Simulation summary

ScTe (space group P4/nmm) by PBEsol => net magnetization 0.00 μ_B/atom
ordered Ta0.5Nb0.5C (space group I41/amd) by r2SCAN => net magnetization 0.00 μ_B/atom
Ti4Pb6Cs6Si2O21 (space group P-31m) by r2SCAN => net magnetization 0.00 μ_B/atom
W2B3 (space group P63/mmc) by r2SCAN => net magnetization 0.00 μ_B/atom
ZrAgYF8 (space group C2/c) by HSE06 => net magnetization 0.00 μ_B/atom
tetragonal spinel Mn3O4 by HSE06 => net magnetization 0.00 μ_B/atom; vs expt.: saturation moment per atom = 0.264 μB (body-centred tetragonal, 0 K)
HfCdO3 (space group R-3) by HSE06 => net magnetization 0.00 μ_B/atom
W4BaN6 (space group Pmm2) by r2SCAN => net magnetization 0.00 μ_B/atom
EuSc22HfTe12Se24 (space group Pmm2) by r²SCAN+rVV10 (remark: the magnetic order is undecided) => net magnetization 0.12 μ_B/atom
TaInNiMgO6 (space group R3) by r2SCAN (remark: the magnetic order is undecided) => net magnetization 0.20 μ_B/atom
DyCsTe4 (space group P4/nbm) by r²SCAN+rVV10 (remark: 4f moments left out) => net magnetization 0.00 μ_B/atom
Be4Cu2PtIr (space group I4/mmm) by r2SCAN => net magnetization 0.00 μ_B/atom